transition-state theory on optB88-vdW//r²SCAN+rVV10 predicts that RuO4 adsorbed on a full inhibitor layer of methanesulfonic acid (bound by MeSO3H + OH* → CH3SO3* + H2O; 0.7 per nm²) on model SiOCH: methylated a-SiO<sub>2</sub>, 2.8 Si-CH<sub>3</sub> nm⁻², 1.4 OH nm⁻² (A = 1.45 nm², P = 10 Pa) (remark: not checked against measurements; one patch of a glass that a learned potential made; the slab may have a lower form; with estimated vibrations) has a log10 of the equilibrium fractional coverage by the intact molecule, ignoring reactions (250 °C) of -6.4.